DFT (r2SCAN) predicts that YPd₆In (P4/mmm) has an unscreened free-carrier plasma energy ħω_p of 3.90 eV, a smallest eigenvalue of the unscreened plasma frequency tensor of 3.70 eV, an energy of the lowest-lying plasmon of 9.39 eV, a fraction of incident sunlight absorbed by an opaque specimen of 43 %, a luminous transmittance T_lum for a 10 nm thin film of 17 % and a hyperbolic window width of 0.00 eV.
r2SCAN+rVV10 gives AgAlSe2 (P-4m2) a K/μ of 3.76, a longitudinal sound velocity of 4.11 km s⁻¹, a transverse sound velocity of 1.82 km s⁻¹, a Debye velocity of 2.06 km s⁻¹, a Θ_D of 212 K and a glass limit of κ_lat of 0.52 W/mK.